Simulation summary

transition-state theory on HSE06-D3(BJ)//r2SCAN+rVV10 predicts that the reaction O-H* + HfCp(NMe2)3 → O-Hf(C5H5)(NMe2)2* + HNMe2 (HfCp(NMe2)3 = (cyclopentadienyl)tris(dimethylamido)hafnium) at a full inhibitor layer of CF3COOH (bound by CF3COOH + OH* → C2O2F3* + H2O; 3.4 per nm²), less one molecule per cell, on a-SiO2 with an OH site density of 4.1 sites/nm² (surface cell area 1.45 nm², p = 10 Pa) (remark: not checked against measurements; one patch of a glass that a learned potential made; the slab has a lower form; with estimated vibrations) has a log10 of the site-normalized net reaction rate in s⁻¹ at 150 °C, with competing channels neglected of 3.5, a log10 of the site-normalized net reaction rate in s⁻¹ at 250 °C, with competing channels neglected of 2.2 and a log10 of the site-normalized net reaction rate in s⁻¹ at 350 °C, with competing channels neglected of 1.3.
transition-state theory on rev-vdW-DF2//r2SCAN+rVV10 predicts that the reaction RuEt(CO)2* + H2 → RuH(CO)2* + C2H6 on amorphous HfO2 with 6.7 OH per nm², carrying the product of O-H* + RuCpEt(CO)2 → O-RuEt(CO)2* + CpH (1.19 nm² cell, gas at 10 Pa) (remark: not checked against measurements; one patch of a glass that a learned potential made; the precursor's own reaction is doubtful) has a log10 of the site-normalized net reaction rate in s⁻¹ at 150 °C, with competing channels neglected of -3.6, a log10 of the site-normalized net reaction rate in s⁻¹ at 250 °C, with competing channels neglected of -2.3, a log10 of the site-normalized net reaction rate in s⁻¹ at 350 °C, with competing channels neglected of -1.5 and a log10 of the site-normalized net reaction rate in s⁻¹ at 450 °C, with competing channels neglected of -0.9.
transition-state theory on optB88-vdW//r2SCAN+rVV10 gives the reaction 2 PC8H18O3* → PC8H18O2* + PC8H17O3* + HO* at a full inhibitor layer of octylphosphonic acid (bound by OctPO3H2 → PC8H18O3* + ½ H2; 5.4 per nm²) on clean (111) surface of copper (surface cell area 1.48 nm²) (remark: r2SCAN+rVV10 missed its lab check on layers' densities and losses; a lower path may exist; faster ways of decomposing weren't searched; other bonds change too; the product can fall back, so it assumes a further step that takes 1 s; the products may lie far above their lowest places; with estimated vibrations) a log10 of the site-normalized net reaction rate in s⁻¹ at 150 °C, with competing channels neglected of -25.6, a log10 of the site-normalized net reaction rate in s⁻¹ at 250 °C, with competing channels neglected of -20.7, a log10 of the site-normalized net reaction rate in s⁻¹ at 350 °C, with competing channels neglected of -17.4 and a log10 of the site-normalized net reaction rate in s⁻¹ at 450 °C, with competing channels neglected of -15.0.
transition-state theory on rev-vdW-DF2//r2SCAN+rVV10 gives the reaction Mo(CO)6 → Mo(CO)5* + CO* at a full inhibitor layer of CF3COOH (bound by CF3COOH → C2O2F3* + ½ H2; 5.6 per nm²) on bare TiN(100) (1.78 nm² cell, gas at 10 Pa) (remark: not checked against measurements; a surface atom is drawn up, over an unknown barrier; from a constrained structure, not a true saddle; the final products' energy is unknown; with estimated vibrations) a log10 of the site-normalized net reaction rate in s⁻¹ at 150 °C, with competing channels neglected of -58.7, a log10 of the site-normalized net reaction rate in s⁻¹ at 250 °C, with competing channels neglected of -47.9 and a log10 of the site-normalized net reaction rate in s⁻¹ at 350 °C, with competing channels neglected of -40.5.
transition-state theory on rev-vdW-DF2//r2SCAN+rVV10 predicts that the reaction MoCl5 → MoCl4* + Cl* at a full inhibitor layer of FC6H4NH2 (bound by FC6H4NH2 + OH* → C6H5NF* + H2O; 3.6 per nm²) on a-Al2O3 with an OH site density of 7.2 sites/nm² (surface cell area 1.11 nm², p = 10 Pa) (remark: not checked against measurements; an unconfirmed saddle; one patch of a glass that a learned potential made; the adsorbed precursor is ionized, so this holds only at about one per cell; the product can fall back, so it assumes a further step that takes 1 s; the slab has a lower form; with estimated vibrations) has a log10 of the site-normalized net reaction rate in s⁻¹ at 250 °C, with competing channels neglected of -18.6, a log10 of the site-normalized net reaction rate in s⁻¹ at 400 °C, with competing channels neglected of -17.6 and a log10 of the site-normalized net reaction rate in s⁻¹ at 550 °C, with competing channels neglected of -16.9.
transition-state theory on r2SCAN+rVV10 gives the reaction [C5H14NSi]* + Si2Cl6 → Cl* + [C5H14NSi]Si(SiCl3)Cl2* at a full inhibitor layer of (dimethylamino)trimethylsilane (bound by SiMe3(NMe2) → SiC5H14N* + ½ H2; 2.0 per nm²) on bare W(110) (1.48 nm² cell, gas at 10 Pa) (remark: not checked against measurements; an unconfirmed saddle; the product can fall back, so it assumes a further step that takes 1 s; with estimated vibrations) a log10 of the site-normalized net reaction rate in s⁻¹ at 250 °C, with competing channels neglected of -13.2, a log10 of the site-normalized net reaction rate in s⁻¹ at 400 °C, with competing channels neglected of -13.5 and a log10 of the site-normalized net reaction rate in s⁻¹ at 550 °C, with competing channels neglected of -13.6.
transition-state theory on HSE06-D3(BJ)//r2SCAN+rVV10 gives the reaction Ru(PhEt)(Et-chd·H)* + H2 → RuH(PhEt)* + Et-chd·H2 on β-Si3N4(0001) with 6.0 OH and 6.0 NH per nm², carrying the product of O-H* + Ru(PhEt)(Et-chd) → O-Ru(PhEt)(Et-chd·H)* (1.50 nm² cell, gas at 10 Pa) (remark: not checked against measurements; a lower path may exist; the slab has a lower form) a log10 of the site-normalized net reaction rate in s⁻¹ at 150 °C, with competing channels neglected of -4.8, a log10 of the site-normalized net reaction rate in s⁻¹ at 250 °C, with competing channels neglected of -3.3, a log10 of the site-normalized net reaction rate in s⁻¹ at 350 °C, with competing channels neglected of -2.3 and a log10 of the site-normalized net reaction rate in s⁻¹ at 450 °C, with competing channels neglected of -1.6.
transition-state theory on r2SCAN+rVV10 predicts that the reaction [C6H6N]* + Hf(MeCp)2Me2 → Me* + [C6H6N]Hf(MeCp)2Me* (Hf(MeCp)2Me2 = dimethylbis(methylcyclopentadienyl)hafnium) at a full inhibitor layer of aniline (bound by aniline → C6H6N* + ½ H2; 1.9 per nm²) on clean (0001) surface of ruthenium (surface cell area 1.57 nm², p = 10 Pa) (remark: not checked against measurements; an unconfirmed saddle; the product can fall back, so it assumes a further step that takes 1 s; with estimated vibrations) has a log10 of the site-normalized net reaction rate in s⁻¹ at 150 °C, with competing channels neglected of 4.1, a log10 of the site-normalized net reaction rate in s⁻¹ at 250 °C, with competing channels neglected of 1.6 and a log10 of the site-normalized net reaction rate in s⁻¹ at 350 °C, with competing channels neglected of -1.0.